DFT results

Formula	Case	Method	Remark	Quadrupole coupling eQVzz/h of ⁷³Ge [MHz]	Net spin on the atom (in its Voronoi cell) [electrons]
rutile GeO2	zinc substitutional on germanium (Zn(Ge)), charge -1, spin 1/2, about D2h symmetry, nucleus: Ge with 6 O at 1.87 to 1.91 Å, 5.74 Å from the atom with the most spin, mean of 2 alike	PBEsol on HSE06 geometries	not a gapped ground state in this method	16.7	0.000